Simulation summary

According to HSE, dirubidium tungstate (C2/m, No. 12) has a total (electronic + ionic) dielectric constant of 7.5.

According to r²SCAN, ordered In₁.₅Ga₀.₅O₃ (R-3, No. 148) has a total (electronic + ionic) dielectric constant of 11.4.